Computed values

ZrOsSb (F-43m) by linear response in PBEsol → λ 0.76
LiPdPtZn (F-43m) by r2SCAN meta-GGA → net magnetization 0.00 Bohr magnetons per atom
Y3Ag2Hg3 (P-62m) by r2SCAN+rVV10 → charge-current spin polarization Pj (majority spin positive) 0.0 %, r.m.s. velocity on the Fermi surface 5.11 10⁵ m/s, ħω_p (minimum over directions) 4.01 eV, ρλ figure of merit 12.2 10⁻¹⁶ Ω m², best-axis resistivity scaling figure of merit ρ0 × λ 7.4 10⁻¹⁶ Ω m², (ρλ)_max (worst axis) 18.0 10⁻¹⁶ Ω m²
Na2CaZrO4 (P1) by HSE06 hybrid DFT → calculated bandgap 5.09 eV